{"formula": "Si0.5Ge0.5(100)-(2×1), with one Cl on each dimer atom", "case": "etch step Cl(g) → Cl (on the site's own Si), with the surface's Ge-Si parted (the first reaction of Cl• near the Si-Si back bond of (*Ge)(*Si)SiCl2; once the site has reacted with 1 Cl2), 1.22 nm² cell", "xc": "RPBE//r2SCAN+rVV10", "remark": "r2SCAN+rVV10 missed its lab check on barriers; another bond may react more easily; includes the strain of a crowded layer; one random arrangement of the alloy; semilocal DFT tends to lower or remove radicals' barriers; the etchant has already bound at the start; the saddle covers only part of the step; the saddle may be that of another motion", "reverse reaction barrier [eV]": 1.25}
{"formula": "bare Mo(110)", "case": "O atom (in C11H10Co2O5; bonded to C, and to Mo of the surface; one of 2 alike) of the adsorbed product of the step CCTBA → CO* + C11H10Co2O5* (CCTBA dissociates at its Co-C bond), coverage 0.89 per nm²", "xc": "r2SCAN ΔSCF on r2SCAN+rVV10 geometries", "remark": "its lab check passed, but had no case like this; the product may have lower forms", "BE(O 1s) relative to the Fermi edge with single-line experimental calibration [eV]": 530.89}